DFT results

At the r²SCAN level, PrAu2In (space group Fm-3m) shows a ⟨q_Bader⟩(Pr) of 1.63 e, a ⟨q_Bader⟩(Au) of -1.00 e and a ⟨q_Bader⟩(In) of 0.36 e. At the r²SCAN level, V3Mn5 (space group Cmmm) shows a ⟨q_Bader⟩(V) of 0.52 e and a ⟨q_Bader⟩(Mn) of -0.31 e.